Computed values

- molybdenum dioxydichloride (MoO2Cl2), F-for-O substitution (site 2 of 2) in a sheet, 1 out of 8: N12 (remark: doubtful: it includes the strain energy of another functional's geometry) substitution energy E_sub -0.78 eV
- tantalum disilicide (TaSi2) (space group P3_112, no. 151), Nb-for-Si substitution, 1 out of 18: r2SCAN+D3(BJ) substitution energy E_sub 2.05 eV
- Al4Co2PtRu (space group C2/m, no. 12), Ni-for-Co substitution, 1 out of 8: r2SCAN substitution energy E_sub -0.21 eV
- D022 tantalum trialuminide (space group I4/mmm, no. 139), Zn-for-Ta substitution, 1 out of 9: r2SCAN substitution energy E_sub 2.50 eV